DFT results

According to r2SCAN meta-GGA, Mg2P2O7 (C2/m) (on the lattice of Mg2As2O7) (remark: doubtful) has a mh* (harmonic average over directions) of 2.620 m_e.

According to LDA (VWN), trigonal Ta₄RuS₈ (P-3m1) has a near-Fermi-level density of states (DOS, window half-width ≈ 0.4 eV) of 0.501 states/eV per atom.

According to EAM (force field), orthorhombic Fe₂CoNi (Pmmm) has a cell volume per atom of 11.4 Å³ per atom.

According to DFT (PBE), Rb6GaAlO6 (Cm) (-1.2% biaxial strain in the (001) plane) has a lattice parameter along the a axis of 7.307 angstrom, a lattice parameter b of 11.54 angstrom, a c-axis lattice parameter of 7.020 angstrom, a calculated density of 4.073 g cm⁻³, an average nearest-neighbor distance of 2.245 angstrom and a minimum first-shell distance around O of 1.781 angstrom.

At the HSE06@PBE level, trigonal Cd₂SSe (P3m1) (under biaxial strain of +0.75% in the (11-20) plane) shows a computed bandgap of 1.51 eV.

At the PBE+D3(BJ) level, trigonal Zr₂SSe₂Te (P3m1) shows a cell volume per atom of 24.7 Å³ per atom.

According to DFT (PBEsol), rhombohedral Cs₂Cd₂I₃Br₃ (R-3m) has a frequency of the lowest Γ-point optical mode (negative values denote imaginary frequencies) of -26.98 cm⁻¹.

At the MACE-MPA-0 (machine-learned potential) level, orthorhombic CaMg₅SnGeO₂ (Amm2) shows a bulk modulus B0 of 67 GPa.

At the B3LYP level, Ge2SeTe (R-3m) shows a computed bandgap of 1.13 eV.

According to MACE-MPA-0 (machine-learned potential), WZ InAs (lattice parameters set to InP values) has a GH of 19.59 GPa, a VRH Young's modulus of 54.43 GPa, a C11 of 108.4 GPa, a C12 of 78.59 GPa, a C13 of 56.31 GPa and a C33 of 140.0 GPa. Experimentally, unstrained InAs (F-43m) has a shear modulus of 28 GPa and a Young's modulus of 74 GPa.

At the PET-MAD-S 1.6 (machine-learned potential) level, tetragonal VZn₂Al (P4/mmm) shows a GH of 76.21 GPa, a VRH Young's modulus of 188.6 GPa, a C11 of 190.9 GPa, a C12 of 89.58 GPa, a C13 of 77.50 GPa and a C33 of 204.8 GPa.

At the DFT (PBE) level, tetragonal HgZnSiTe₄ (I-4) (remark: without LO-TO splitting) shows a highest Γ-point phonon frequency of 340 cm⁻¹.